Calculated properties

With r²SCAN, we obtain for an O atom (bonded to 2 Ga and 1 Zn; 2.31 Å from the defect) at interstitial H (charge +1; as a hydroxyl; nearest metals In at 2.5 Å, Zn at 2.5 Å, Zn at 2.7 Å, Zn at 2.7 Å and In at 2.7 Å) in InGaZnO<sub>4</sub> (amorphous, quench rate = 270 K/ps) (remark: not checked against measurements; a learned potential made the glass; without the cell's charged background, about 0.2 eV higher per unit of positive charge; with the core hole its sign may differ) an O 1s binding energy shift in the initial-state approximation, relative to the O mean in the pristine film of -0.08 eV and an initial-state ΔBE(O 1s) vs. the same atom without the defect of 0.16 eV.